Relaxed structures from a DFT study of N on Ge's site at the 30° Shockley partial in Ge (Fd-3m)

They can include metastable forms and reference structures, such as a clean host or a free molecule. Learned potentials proposed many of the starting structures, and made any amorphous part.

The defect in the perfect supercell (Ge575N, charge -1), relaxed in r2SCAN:
576
Lattice="20.8635 -19.6703 0 20.8635 19.6703 0 0 0 16.0607" pbc="T T T"
Ge 20.864 -17.214 -0.001
Ge 23.182 -16.39 -0.001
Ge 16.227 -13.941 -0.001
Ge 23.188 -13.931 -0.001
Ge 18.545 -13.117 -0.001
Ge 11.591 -10.658 -0.001
Ge 18.548 -10.657 -0.001
Ge 13.909 -9.837 -0.001
Ge 20.867 -9.835 -0.001
Ge 13.91 -7.378 0
Ge 20.871 -7.376 -0.001
Ge 9.27 -6.557 0
Ge 16.229 -6.557 -0.001
Ge 9.271 -4.098 0
Ge 16.228 -4.098 0
Ge 23.187 -4.098 -0.001
Ge 30.15 -4.107 0
Ge 4.633 -3.278 0
Ge 11.59 -3.277 0
Ge 18.546 -3.277 0
Ge 4.635 -0.819 -0.001
Ge 11.59 -0.818 0
Ge 18.545 -0.817 0
Ge 25.502 -0.821 -0.001
Ge 6.953 0.003 0
Ge 13.908 0.004 0
Ge 20.864 0.002 0
Ge 6.956 2.462 -0.001
Ge 13.908 2.463 0
Ge 20.862 2.461 0.001
Ge 27.819 2.454 -0.001
Ge 9.273 3.285 -0.001
Ge 16.224 3.288 0.001
Ge 23.181 3.279 0
Ge 16.221 5.747 -0.001
Ge 23.179 5.738 0
Ge 30.137 5.729 -0.001
Ge 11.592 6.567 -0.001
Ge 18.54 6.563 0
Ge 25.498 6.556 0
Ge 32.454 6.552 -0.001
Ge 25.496 9.015 0
Ge 20.855 9.838 0
Ge 27.816 9.833 0
Ge 20.852 12.296 -0.001
Ge 27.815 12.292 0.001
Ge 23.172 13.113 0.001
Ge 23.178 15.572 0
Ge 20.859 19.668 -0.001
Ge 33.621 -6.562 1.921
Ge 19.704 -16.393 2.006
Ge 19.707 -13.934 2.006
Ge 26.663 -13.93 2.006
Ge 15.068 -13.118 2.006
Ge 22.026 -13.112 2.006
Ge 15.069 -10.659 2.006
Ge 22.03 -10.653 2.006
Ge 28.985 -10.649 2.004
Ge 10.43 -9.837 2.007
Ge 17.388 -9.837 2.007
Ge 24.35 -9.832 2.004
Ge 10.431 -7.378 2.008
Ge 17.39 -7.377 2.007
Ge 24.367 -7.374 1.998
Ge 31.305 -7.367 2
Ge 12.749 -6.557 2.007
Ge 19.709 -6.556 2.007
Ge 26.696 -6.558 1.987
Ge 5.793 -4.098 2.007
Ge 12.75 -4.098 2.007
Ge 19.707 -4.097 2.008
Ge 26.668 -4.101 2.004
Ge 33.608 -4.109 2
Ge 8.111 -3.277 2.008
Ge 15.068 -3.277 2.007
Ge 22.026 -3.278 2.007
Ge 28.985 -3.284 2.003
Ge 35.926 -3.287 2.001
Ge 1.156 -0.822 2.006
Ge 8.113 -0.818 2.007
Ge 15.067 -0.817 2.008
Ge 22.024 -0.819 2.008
Ge 28.982 -0.827 2.004
Ge 35.929 -0.829 2.004
Ge 3.474 0 2.007
Ge 10.431 0.004 2.008
Ge 17.385 0.005 2.008
Ge 24.343 -0.001 2.007
Ge 31.309 -0.035 1.986
Ge 38.246 -0.005 2.006
Ge 31.301 2.433 1.998
Ge 3.478 2.459 2.007
Ge 10.432 2.463 2.007
Ge 17.383 2.465 2.008
Ge 24.34 2.459 2.008
Ge 38.249 2.454 2.006
Ge 5.796 3.281 2.007
Ge 12.75 3.286 2.007
Ge 19.702 3.283 2.008
Ge 26.66 3.276 2.007
Ge 33.614 3.268 2.003
Ge 12.749 5.746 2.005
Ge 19.699 5.742 2.007
Ge 26.658 5.735 2.008
Ge 33.614 5.729 2.006
Ge 8.117 6.562 2.007
Ge 15.056 6.593 1.994
Ge 22.018 6.559 2.008
Ge 28.977 6.552 2.007
Ge 22.016 9.018 2.007
Ge 28.976 9.012 2.008
Ge 15.044 9.066 1.974
Ge 10.438 9.844 2.001
Ge 17.371 9.846 2.002
Ge 24.335 9.836 2.008
Ge 17.331 12.3 1.975
Ge 24.333 12.295 2.008
Ge 19.667 13.113 1.994
Ge 26.653 13.113 2.008
Ge 19.696 15.57 2.005
Ge 22.015 16.39 2.007
Ge 20.863 -17.213 4.014
Ge 23.181 -16.391 4.015
Ge 16.228 -13.937 4.014
Ge 23.184 -13.932 4.014
Ge 18.547 -13.115 4.014
Ge 25.502 -13.111 4.014
Ge 11.591 -10.659 4.014
Ge 18.549 -10.656 4.014
Ge 25.506 -10.652 4.014
Ge 13.909 -9.837 4.014
Ge 20.868 -9.835 4.013
Ge 27.824 -9.833 4.013
Ge 13.911 -7.378 4.015
Ge 20.875 -7.375 4.012
Ge 27.827 -7.375 4.012
Ge 9.269 -6.557 4.016
Ge 16.229 -6.557 4.015
Ge 23.197 -6.557 4.008
Ge 30.145 -6.557 4.011
Ge 9.271 -4.098 4.015
Ge 16.228 -4.097 4.015
Ge 23.187 -4.098 4.014
Ge 30.139 -4.1 4.014
Ge 37.084 -4.101 4.011
Ge 4.632 -3.279 4.015
Ge 11.59 -3.277 4.015
Ge 18.546 -3.275 4.015
Ge 25.506 -3.281 4.012
Ge 32.458 -3.286 4.011
Ge 4.635 -0.82 4.015
Ge 11.591 -0.817 4.015
Ge 18.544 -0.815 4.016
Ge 25.504 -0.822 4.014
Ge 32.456 -0.829 4.012
Ge 39.406 -0.823 4.014
Ge 6.953 0.001 4.015
Ge 13.909 0.005 4.015
Ge 20.863 0.002 4.016
Ge 27.823 -0.004 4.012
Ge 34.773 -0.006 4.012
Ge 6.955 2.46 4.015
Ge 13.908 2.464 4.015
Ge 20.861 2.462 4.016
Ge 27.82 2.454 4.014
Ge 34.772 2.452 4.013
Ge 9.273 3.282 4.015
Ge 16.222 3.294 4.012
Ge 23.18 3.28 4.016
Ge 30.142 3.264 4.008
Ge 37.09 3.275 4.014
Ge 9.274 5.741 4.015
Ge 23.178 5.739 4.016
Ge 30.138 5.726 4.012
Ge 16.215 5.758 4.005
Ge 11.591 6.564 4.014
Ge 18.538 6.565 4.014
Ge 25.497 6.557 4.016
Ge 32.455 6.552 4.013
Ge 11.591 9.022 4.011
Ge 18.533 9.024 4.011
Ge 25.495 9.015 4.016
Ge 13.907 9.848 4.007
Ge 20.853 9.839 4.014
Ge 27.815 9.833 4.016
Ge 13.897 12.303 3.974
Ge 20.84 12.297 4.005
Ge 27.813 12.292 4.016
Ge 16.214 13.111 4.008
Ge 23.165 13.113 4.013
Ge 23.176 15.571 4.014
Ge 18.539 16.39 4.014
Ge 20.861 19.669 4.015
Ge 19.703 -16.393 6.022
Ge 19.706 -13.934 6.022
Ge 26.661 -13.931 6.022
Ge 15.069 -13.116 6.022
Ge 22.024 -13.113 6.022
Ge 15.07 -10.657 6.022
Ge 22.027 -10.654 6.022
Ge 28.981 -10.651 6.022
Ge 10.431 -9.838 6.022
Ge 17.389 -9.836 6.022
Ge 24.345 -9.834 6.022
Ge 10.431 -7.378 6.022
Ge 17.393 -7.377 6.021
Ge 24.349 -7.375 6.022
Ge 31.3 -7.373 6.021
Ge 12.75 -6.558 6.023
Ge 19.713 -6.556 6.022
Ge 26.667 -6.558 6.022
Ge 33.618 -6.56 6.022
Ge 5.792 -4.099 6.023
Ge 12.75 -4.098 6.022
Ge 19.707 -4.097 6.022
Ge 26.663 -4.099 6.022
Ge 33.612 -4.103 6.021
Ge 8.111 -3.278 6.023
Ge 15.068 -3.276 6.023
Ge 22.026 -3.279 6.022
Ge 28.981 -3.281 6.022
Ge 35.929 -3.282 6.022
Ge 1.157 -0.821 6.022
Ge 8.113 -0.819 6.023
Ge 15.068 -0.817 6.023
Ge 22.025 -0.82 6.022
Ge 28.98 -0.823 6.022
Ge 35.929 -0.824 6.022
Ge 3.475 0 6.023
Ge 10.431 0.002 6.023
Ge 17.384 0.009 6.024
Ge 24.344 -0.001 6.022
Ge 31.299 -0.007 6.022
Ge 38.247 -0.003 6.022
Ge 3.477 2.459 6.022
Ge 10.432 2.462 6.023
Ge 17.38 2.472 6.024
Ge 24.341 2.458 6.022
Ge 31.297 2.451 6.022
Ge 38.249 2.455 6.022
Ge 5.795 3.28 6.023
Ge 12.749 3.284 6.023
Ge 19.701 3.285 6.023
Ge 26.661 3.276 6.022
Ge 33.614 3.274 6.022
Ge 12.748 5.744 6.023
Ge 19.696 5.744 6.023
Ge 26.658 5.734 6.022
Ge 33.614 5.733 6.022
Ge 28.979 6.548 6.022
Ge 8.116 6.56 6.023
Ge 15.064 6.57 6.023
Ge 22.016 6.561 6.024
Ge 15.058 9.029 6.023
Ge 22.013 9.02 6.023
Ge 28.977 9.009 6.022
Ge 10.435 9.839 6.023
Ge 17.378 9.841 6.023
Ge 24.333 9.836 6.023
Ge 17.37 12.298 6.023
Ge 24.326 12.295 6.024
Ge 19.691 13.113 6.023
Ge 26.649 13.112 6.024
Ge 19.698 15.571 6.022
Ge 22.017 16.39 6.023
Ge 20.863 -17.213 8.03
Ge 23.181 -16.392 8.03
Ge 16.228 -13.936 8.03
Ge 23.184 -13.933 8.03
Ge 18.546 -13.114 8.03
Ge 25.502 -13.111 8.031
Ge 11.592 -10.659 8.03
Ge 18.549 -10.655 8.03
Ge 25.505 -10.652 8.031
Ge 13.91 -9.837 8.03
Ge 20.868 -9.834 8.031
Ge 27.823 -9.833 8.032
Ge 13.911 -7.378 8.03
Ge 20.873 -7.376 8.031
Ge 27.827 -7.374 8.031
Ge 9.27 -6.558 8.03
Ge 16.231 -6.557 8.029
Ge 23.195 -6.557 8.035
Ge 30.144 -6.557 8.031
Ge 9.272 -4.098 8.03
Ge 16.229 -4.098 8.03
Ge 23.187 -4.098 8.03
Ge 30.139 -4.1 8.03
Ge 37.083 -4.1 8.034
Ge 4.631 -3.279 8.03
Ge 11.59 -3.277 8.03
Ge 18.547 -3.276 8.03
Ge 25.505 -3.281 8.032
Ge 32.458 -3.285 8.031
Ge 4.634 -0.82 8.031
Ge 11.591 -0.817 8.031
Ge 18.546 -0.816 8.029
Ge 25.503 -0.822 8.03
Ge 32.455 -0.828 8.031
Ge 39.406 -0.823 8.031
Ge 6.953 0.001 8.03
Ge 13.909 0.005 8.03
Ge 20.864 0.002 8.03
Ge 27.822 -0.003 8.032
Ge 34.772 -0.006 8.031
Ge 6.955 2.46 8.031
Ge 13.908 2.464 8.032
Ge 20.862 2.461 8.03
Ge 27.82 2.455 8.03
Ge 34.772 2.453 8.03
Ge 9.273 3.282 8.031
Ge 16.222 3.296 8.034
Ge 23.181 3.279 8.03
Ge 30.141 3.266 8.036
Ge 37.09 3.275 8.03
Ge 9.274 5.741 8.031
Ge 23.179 5.738 8.029
Ge 30.138 5.727 8.032
Ge 16.214 5.76 8.041
Ge 11.591 6.564 8.032
Ge 18.537 6.566 8.033
Ge 25.498 6.556 8.03
Ge 32.455 6.552 8.031
Ge 11.59 9.023 8.035
Ge 18.532 9.025 8.036
Ge 25.496 9.015 8.03
Ge 13.906 9.848 8.039
Ge 20.852 9.84 8.033
Ge 27.816 9.832 8.03
Ge 20.837 12.298 8.041
Ge 27.815 12.291 8.029
Ge 16.213 13.112 8.039
Ge 23.163 13.112 8.034
Ge 23.176 15.571 8.031
Ge 18.538 16.389 8.031
Ge 20.86 19.669 8.03
Ge 13.895 12.303 8.072
Ge 19.703 -16.393 10.038
Ge 19.707 -13.934 10.038
Ge 26.662 -13.93 10.039
Ge 15.068 -13.118 10.039
Ge 22.025 -13.112 10.039
Ge 15.07 -10.659 10.038
Ge 22.029 -10.653 10.038
Ge 28.984 -10.649 10.04
Ge 10.431 -9.838 10.038
Ge 17.388 -9.837 10.038
Ge 24.349 -9.832 10.04
Ge 10.431 -7.378 10.037
Ge 17.39 -7.377 10.038
Ge 24.366 -7.374 10.044
Ge 31.301 -7.367 10.044
Ge 12.75 -6.557 10.037
Ge 19.71 -6.557 10.038
Ge 5.793 -4.099 10.038
Ge 12.75 -4.098 10.038
Ge 19.707 -4.097 10.037
Ge 26.667 -4.1 10.039
Ge 33.606 -4.106 10.043
Ge 8.111 -3.278 10.038
Ge 15.069 -3.277 10.037
Ge 22.026 -3.278 10.038
Ge 28.983 -3.282 10.04
Ge 35.925 -3.286 10.045
Ge 1.155 -0.822 10.039
Ge 8.113 -0.818 10.038
Ge 15.068 -0.818 10.037
Ge 22.024 -0.819 10.037
Ge 28.982 -0.826 10.039
Ge 35.929 -0.828 10.04
Ge 3.474 0 10.038
Ge 10.431 0.004 10.038
Ge 17.386 0.005 10.037
Ge 24.343 -0.001 10.038
Ge 38.246 -0.004 10.039
Ge 31.301 2.434 10.044
Ge 3.477 2.459 10.039
Ge 10.432 2.464 10.039
Ge 17.383 2.465 10.038
Ge 24.341 2.458 10.037
Ge 38.249 2.454 10.038
Ge 5.795 3.281 10.039
Ge 12.75 3.286 10.039
Ge 19.702 3.282 10.037
Ge 26.66 3.276 10.038
Ge 33.613 3.269 10.04
Ge 12.749 5.746 10.041
Ge 19.699 5.742 10.038
Ge 26.658 5.735 10.037
Ge 33.614 5.729 10.038
Ge 8.116 6.563 10.039
Ge 22.019 6.559 10.037
Ge 28.978 6.552 10.038
Ge 22.016 9.018 10.038
Ge 28.977 9.011 10.038
Ge 10.437 9.844 10.045
Ge 17.37 9.847 10.046
Ge 24.335 9.835 10.037
Ge 24.333 12.294 10.038
Ge 26.654 13.112 10.037
Ge 19.696 15.57 10.041
Ge 22.015 16.39 10.039
Ge 26.693 -6.558 10.056
Ge 33.616 -6.558 10.124
Ge 31.308 -0.032 10.056
Ge 15.056 6.594 10.055
Ge 15.041 9.069 10.075
Ge 17.327 12.301 10.075
Ge 19.665 13.113 10.055
Ge 20.863 -17.214 12.046
Ge 23.181 -16.39 12.046
Ge 16.228 -13.94 12.046
Ge 23.187 -13.931 12.046
Ge 18.546 -13.117 12.046
Ge 25.505 -13.108 12.047
Ge 11.591 -10.659 12.045
Ge 18.549 -10.657 12.045
Ge 25.513 -10.649 12.047
Ge 13.909 -9.837 12.045
Ge 20.867 -9.835 12.046
Ge 13.91 -7.378 12.045
Ge 20.872 -7.376 12.045
Ge 9.27 -6.557 12.045
Ge 16.229 -6.557 12.045
Ge 23.193 -6.558 12.046
Ge 9.272 -4.098 12.045
Ge 16.229 -4.098 12.045
Ge 23.187 -4.099 12.045
Ge 30.147 -4.105 12.043
Ge 4.633 -3.278 12.045
Ge 11.59 -3.277 12.045
Ge 18.547 -3.276 12.045
Ge 25.506 -3.28 12.046
Ge 4.635 -0.819 12.046
Ge 11.591 -0.818 12.045
Ge 18.545 -0.817 12.045
Ge 25.503 -0.822 12.045
Ge 39.403 -0.826 12.047
Ge 6.953 0.003 12.046
Ge 13.909 0.003 12.045
Ge 20.864 0.002 12.045
Ge 27.822 -0.004 12.046
Ge 34.772 2.444 12.047
Ge 6.956 2.462 12.046
Ge 13.908 2.463 12.046
Ge 20.862 2.461 12.045
Ge 27.82 2.454 12.045
Ge 9.273 3.286 12.046
Ge 16.225 3.286 12.046
Ge 23.181 3.279 12.045
Ge 30.14 3.268 12.046
Ge 37.088 3.27 12.047
Ge 9.276 5.745 12.047
Ge 16.221 5.746 12.047
Ge 23.179 5.738 12.045
Ge 30.137 5.729 12.045
Ge 11.592 6.567 12.047
Ge 18.541 6.563 12.046
Ge 25.498 6.556 12.045
Ge 32.455 6.552 12.045
Ge 18.535 9.022 12.049
Ge 25.496 9.015 12.045
Ge 20.855 9.837 12.046
Ge 27.816 9.833 12.045
Ge 20.852 12.296 12.047
Ge 27.815 12.293 12.045
Ge 23.173 13.113 12.046
Ge 23.178 15.572 12.045
Ge 18.537 16.388 12.047
Ge 20.858 19.668 12.046
Ge 27.833 -9.826 12.051
Ge 27.879 -7.371 12.069
Ge 30.221 -6.557 12.095
Ge 37.084 -4.106 12.055
Ge 32.484 -3.358 12.095
Ge 32.47 -0.879 12.069
Ge 34.769 -0.017 12.051
Ge 11.596 9.025 12.055
Ge 13.879 9.924 12.093
Ge 16.134 13.113 12.093
Ge 13.749 12.406 12.297
Ge 31.602 -7.268 14.047
N 33.608 -6.554 14.046
Ge 33.614 -4.424 14.046
Ge 19.696 -16.402 14.053
Ge 19.704 -13.941 14.052
Ge 26.677 -13.916 14.052
Ge 15.068 -13.118 14.053
Ge 22.023 -13.115 14.053
Ge 15.069 -10.658 14.053
Ge 22.028 -10.655 14.053
Ge 29.024 -10.606 14.052
Ge 10.431 -9.837 14.053
Ge 17.388 -9.837 14.053
Ge 24.348 -9.833 14.053
Ge 31.351 -9.751 14.054
Ge 10.431 -7.378 14.053
Ge 17.39 -7.377 14.052
Ge 24.357 -7.375 14.052
Ge 12.75 -6.557 14.053
Ge 19.709 -6.556 14.052
Ge 26.68 -6.559 14.053
Ge 5.793 -4.099 14.053
Ge 12.75 -4.098 14.053
Ge 19.707 -4.097 14.053
Ge 26.669 -4.1 14.052
Ge 35.871 -3.359 14.053
Ge 8.111 -3.278 14.053
Ge 15.068 -3.277 14.053
Ge 22.026 -3.278 14.053
Ge 28.989 -3.286 14.053
Ge 35.902 -0.88 14.051
Ge 1.158 -0.819 14.053
Ge 8.113 -0.818 14.053
Ge 15.068 -0.817 14.053
Ge 22.024 -0.819 14.053
Ge 28.982 -0.828 14.052
Ge 3.476 0.003 14.053
Ge 10.431 0.003 14.053
Ge 17.386 0.005 14.053
Ge 24.343 -0.001 14.052
Ge 31.304 -0.019 14.053
Ge 38.225 -0.031 14.053
Ge 31.298 2.443 14.053
Ge 38.241 2.435 14.052
Ge 3.483 2.464 14.053
Ge 10.432 2.462 14.053
Ge 17.383 2.465 14.054
Ge 24.34 2.458 14.053
Ge 5.801 3.291 14.053
Ge 12.749 3.284 14.053
Ge 19.703 3.282 14.053
Ge 26.66 3.276 14.053
Ge 33.614 3.27 14.053
Ge 12.749 5.742 14.053
Ge 19.7 5.741 14.054
Ge 26.658 5.735 14.053
Ge 33.614 5.73 14.053
Ge 8.135 6.591 14.054
Ge 15.064 6.569 14.053
Ge 22.019 6.559 14.053
Ge 28.977 6.552 14.053
Ge 15.053 9.027 14.054
Ge 22.017 9.018 14.053
Ge 28.976 9.012 14.053
Ge 17.373 9.845 14.054
Ge 24.336 9.835 14.053
Ge 17.37 12.304 14.055
Ge 24.334 12.294 14.054
Ge 19.692 13.114 14.053
Ge 26.654 13.113 14.054
Ge 19.7 15.572 14.053
Ge 22.018 16.392 14.053
Ge 13.754 12.403 15.802
Ge 27.884 -7.371 16.034
Ge 30.227 -6.559 16.008
Ge 32.487 -3.362 16.008
Ge 32.471 -0.883 16.034
Ge 13.882 9.921 16.018
Ge 16.137 13.111 16.018
Ge 25.507 -13.108 16.058
Ge 25.515 -10.649 16.058
Ge 27.835 -9.825 16.054
Ge 23.192 -6.557 16.059
Ge 37.084 -4.107 16.052
Ge 25.506 -3.28 16.059
Ge 39.404 -0.826 16.059
Ge 27.822 -0.005 16.059
Ge 34.769 -0.019 16.053
Ge 34.772 2.443 16.058
Ge 30.139 3.269 16.059
Ge 37.088 3.269 16.058
Ge 9.277 5.745 16.059
Ge 11.598 9.025 16.052
Ge 18.536 9.022 16.059
Ge 18.537 16.387 16.059
